{"formula": "TiW6", "sg": "R-3", "xc": "EAM (force field)", "arithmetic mean of the Voigt and Reuss shear moduli [GPa]": 135.0, "Hill-averaged Young's modulus [GPa]": 345.4, "stiffness matrix element C11 [GPa]": 446.7, "stiffness matrix element C12 [GPa]": 169.6, "stiffness matrix element C13 [GPa]": 163.6, "stiffness matrix element C33 [GPa]": 462.7}
{"formula": "ZrAu2Al", "sg": "Fm-3m", "xc": "PBEsol", "E_f [eV atom⁻¹]": -0.6}
{"formula": "LaIr2Al3", "sg": "Cmcm", "case": "neutral La-on-Ir antisite, 24-atom cell", "xc": "HSE06", "density of electronic states g(E) within roughly 0.4 eV on either side of the Fermi level [states/eV per atom]": 0.331}
{"formula": "Mg4AgIn5", "sg": "P4/mmm", "xc": "PET-MAD-S 1.6 (machine-learned potential)", "average volume per atom [A^3/atom]": 22}
{"formula": "Ba2ScTaO6", "sg": "P4/mmm", "case": "neutral Sc-on-Ta antisite, 40-atom cell", "xc": "r2SCAN", "total spin magnetic moment of the cell [μB]": 2, "largest on-site spin moment [μB]": 0.200}
{"formula": "kingstonite (Rh3S4)", "sg": "C2/m", "case": "neutral Rh vacancy (site 2 of 4), 42 atoms per supercell", "xc": "HISS", "density of electronic states g(E) within roughly 0.4 eV on either side of the Fermi level [states/eV per atom]": 0.217}
{"formula": "(100) Y2Pt2In surface", "sg": "P4/mbm", "case": "t_film = 3.8 Å", "xc": "SCAN+rVV10", "WF [eV]": 2.9}
{"formula": "HMnNiO3", "sg": "Cmc21", "case": "Au atom occupying a Mn lattice site, substitution level 1/4", "xc": "PBEsol", "ΔE_sub [eV]": 4.1}